{"compound": "MnFe2Al3", "space_group": "No. 123", "method": "PBEsol+DMFT", "largest paramagnetic-state d-shell local moment at long times [μ_B]": 2.136, "maximum short-time (τ = 0) d-shell moment [μ_B]": 2.665}
{"compound": "Ti6HfAl", "space_group": "No. 187", "system": "biaxially strained by +0.5% in the (0001) plane", "method": "PBEsol+DMFT", "largest paramagnetic-state d-shell local moment at long times [μ_B]": 0.147, "maximum short-time (τ = 0) d-shell moment [μ_B]": 1.674, "effective mass enhancement": 1.202}
{"compound": "PdIrGe2", "space_group": "Pmc21", "method": "PBEsol+DMFT", "largest paramagnetic-state d-shell local moment at long times [μ_B]": 0.000, "maximum short-time (τ = 0) d-shell moment [μ_B]": 0.776, "effective mass enhancement": 1.006}
{"compound": "BaCo2C2", "space_group": "No. 139", "method": "PBEsol+DMFT", "largest paramagnetic-state d-shell local moment at long times [μ_B]": 0.030, "maximum short-time (τ = 0) d-shell moment [μ_B]": 1.437, "effective mass enhancement": 1.154}
{"compound": "Mo4Al3", "space_group": "No. 139", "method": "PBEsol+DMFT", "largest paramagnetic-state d-shell local moment at long times [μ_B]": 0.137, "maximum short-time (τ = 0) d-shell moment [μ_B]": 1.757, "effective mass enhancement": 1.128}
{"compound": "Ti2CuPd5", "space_group": "I4/mmm", "system": "-2.4% biaxial strain in the (001) plane", "method": "PBEsol+DMFT", "largest paramagnetic-state d-shell local moment at long times [μ_B]": 0.494, "maximum short-time (τ = 0) d-shell moment [μ_B]": 1.653, "effective mass enhancement": 1.381}
{"compound": "Cr2O", "space_group": "P-3m1", "method": "PBEsol+DMFT", "remark": "not the ground state", "largest paramagnetic-state d-shell local moment at long times [μ_B]": 0.825, "maximum short-time (τ = 0) d-shell moment [μ_B]": 2.185, "effective mass enhancement": 1.906}
{"compound": "HfFe5", "space_group": "No. 216", "system": "+2.4% uniaxial deformation along [110]", "method": "PBEsol+DMFT", "largest paramagnetic-state d-shell local moment at long times [μ_B]": 2.536, "maximum short-time (τ = 0) d-shell moment [μ_B]": 2.769}
{"compound": "TiCoRhCu", "space_group": "No. 216", "method": "PBEsol+DMFT", "largest paramagnetic-state d-shell local moment at long times [μ_B]": 0.421, "maximum short-time (τ = 0) d-shell moment [μ_B]": 1.571, "effective mass enhancement": 1.441}
{"compound": "Ir2TiAl4", "space_group": "R-3m", "system": "on the lattice of Ir2CuAl4", "method": "PBEsol+DMFT", "largest paramagnetic-state d-shell local moment at long times [μ_B]": 0.100, "maximum short-time (τ = 0) d-shell moment [μ_B]": 1.594, "effective mass enhancement": 1.073}
{"compound": "RuSe2", "space_group": "C2/m", "system": "+2.4% shear strain between [001] and [010]", "method": "PBEsol+DMFT", "largest paramagnetic-state d-shell local moment at long times [μ_B]": 0.036, "maximum short-time (τ = 0) d-shell moment [μ_B]": 1.496}
{"compound": "Ni3SnN", "space_group": "No. 221", "system": "biaxially strained by +1.5% in the (111) plane", "method": "PBEsol+DMFT", "largest paramagnetic-state d-shell local moment at long times [μ_B]": 0.076, "maximum short-time (τ = 0) d-shell moment [μ_B]": 1.018, "effective mass enhancement": 1.318}
{"compound": "Sr2RuGa", "space_group": "R3m", "method": "PBEsol+DMFT", "largest paramagnetic-state d-shell local moment at long times [μ_B]": 0.105, "maximum short-time (τ = 0) d-shell moment [μ_B]": 1.379, "effective mass enhancement": 1.090}
{"compound": "WRuNi2", "space_group": "I4/mmm", "method": "PBEsol+DMFT", "largest paramagnetic-state d-shell local moment at long times [μ_B]": 0.146, "maximum short-time (τ = 0) d-shell moment [μ_B]": 1.500, "effective mass enhancement": 1.293}
{"compound": "Pb2Fe2OS2F2", "space_group": "No. 139", "system": "at 4 GPa", "method": "PBEsol+DMFT", "largest paramagnetic-state d-shell local moment at long times [μ_B]": 3.759, "maximum short-time (τ = 0) d-shell moment [μ_B]": 3.795}
{"compound": "MoCoPt2", "space_group": "No. 63", "method": "PBEsol+DMFT", "largest paramagnetic-state d-shell local moment at long times [μ_B]": 0.668, "maximum short-time (τ = 0) d-shell moment [μ_B]": 1.812, "effective mass enhancement": 1.603}
{"compound": "L12 Ni3Fe", "system": "biaxially strained by +1.2% in the (001) plane", "method": "PBEsol+DMFT", "largest paramagnetic-state d-shell local moment at long times [μ_B]": 2.569, "maximum short-time (τ = 0) d-shell moment [μ_B]": 2.776}
{"compound": "Co2HfGa", "space_group": "P4/mmm", "method": "PBEsol+DMFT", "largest paramagnetic-state d-shell local moment at long times [μ_B]": 0.176, "maximum short-time (τ = 0) d-shell moment [μ_B]": 1.420, "effective mass enhancement": 1.311}
{"compound": "Mo2GaC MAX phase", "space_group": "No. 194", "method": "PBEsol+DMFT", "largest paramagnetic-state d-shell local moment at long times [μ_B]": 0.088, "maximum short-time (τ = 0) d-shell moment [μ_B]": 1.748, "effective mass enhancement": 1.099}
{"compound": "TiCo2Ge", "space_group": "No. 225", "system": "biaxially strained by -1% in the (110) plane", "method": "PBEsol+DMFT", "largest paramagnetic-state d-shell local moment at long times [μ_B]": 0.482, "maximum short-time (τ = 0) d-shell moment [μ_B]": 1.431, "effective mass enhancement": 1.861}
{"compound": "Rh2CuAl3", "space_group": "P3m1", "method": "PBEsol+DMFT", "largest paramagnetic-state d-shell local moment at long times [μ_B]": 0.089, "maximum short-time (τ = 0) d-shell moment [μ_B]": 1.216, "effective mass enhancement": 1.119}
{"compound": "L12 Ni3Si", "method": "PBEsol+DMFT", "largest paramagnetic-state d-shell local moment at long times [μ_B]": 0.073, "maximum short-time (τ = 0) d-shell moment [μ_B]": 1.002, "effective mass enhancement": 1.477}
{"compound": "Sr2CoAuP", "space_group": "No. 123", "method": "PBEsol+DMFT", "largest paramagnetic-state d-shell local moment at long times [μ_B]": 1.349, "maximum short-time (τ = 0) d-shell moment [μ_B]": 1.681}
{"compound": "NiSi2", "space_group": "No. 225", "system": "applied [110]–[001] shear of +2.25%", "method": "PBEsol+DMFT", "largest paramagnetic-state d-shell local moment at long times [μ_B]": 0.035, "maximum short-time (τ = 0) d-shell moment [μ_B]": 0.972, "effective mass enhancement": 1.061}
{"compound": "NiAsSe", "space_group": "No. 31", "method": "PBEsol+DMFT", "largest paramagnetic-state d-shell local moment at long times [μ_B]": 0.117, "maximum short-time (τ = 0) d-shell moment [μ_B]": 1.048, "effective mass enhancement": 1.234}
{"compound": "FeTi", "space_group": "No. 166", "method": "PBEsol+DMFT", "largest paramagnetic-state d-shell local moment at long times [μ_B]": 0.110, "maximum short-time (τ = 0) d-shell moment [μ_B]": 1.658, "effective mass enhancement": 1.268}
{"compound": "Ni6TaSb", "space_group": "No. 65", "method": "PBEsol+DMFT", "largest paramagnetic-state d-shell local moment at long times [μ_B]": 0.059, "maximum short-time (τ = 0) d-shell moment [μ_B]": 1.000, "effective mass enhancement": 1.304}
{"compound": "HfOsCoGa", "space_group": "No. 216", "method": "PBEsol+DMFT", "largest paramagnetic-state d-shell local moment at long times [μ_B]": 0.120, "maximum short-time (τ = 0) d-shell moment [μ_B]": 1.425, "effective mass enhancement": 1.366}
{"compound": "CsNaPdO2", "space_group": "No. 12", "method": "PBEsol+DMFT", "largest paramagnetic-state d-shell local moment at long times [μ_B]": 0.025, "maximum short-time (τ = 0) d-shell moment [μ_B]": 0.821}
{"compound": "SnFe3Ge2", "space_group": "P6/mmm", "system": "-0.5% uniaxial strain along [11-20]", "method": "PBEsol+DMFT", "largest paramagnetic-state d-shell local moment at long times [μ_B]": 1.233, "maximum short-time (τ = 0) d-shell moment [μ_B]": 2.029, "effective mass enhancement": 2.927}
{"compound": "VFeCoAl", "space_group": "No. 216", "method": "PBEsol+DMFT", "largest paramagnetic-state d-shell local moment at long times [μ_B]": 0.459, "maximum short-time (τ = 0) d-shell moment [μ_B]": 1.798, "effective mass enhancement": 1.713}
{"compound": "YRuP", "space_group": "No. 189", "method": "PBEsol+DMFT", "largest paramagnetic-state d-shell local moment at long times [μ_B]": 0.085, "maximum short-time (τ = 0) d-shell moment [μ_B]": 1.462, "effective mass enhancement": 1.121}